InGaZnO₄ (amorphous, low density, 5.53 g/cm³), In atom (bonded to 5 O; 2.87 Å from the defect) at an O vacancy (charge +2; the missing O was bonded to 2 In and 1 Zn; nearest metals Zn at 2.8 Å, In at 2.9 Å, Zn at 3.2 Å, In at 3.3 Å and Ga at 3.6 Å)
functional: HSE06 on r²SCAN geometries
remark: such values missed their lab check, which had only other elements; a learned potential made the glass
¹¹⁵In NMR quadrupolar coupling parameter C_Q: 385 MHz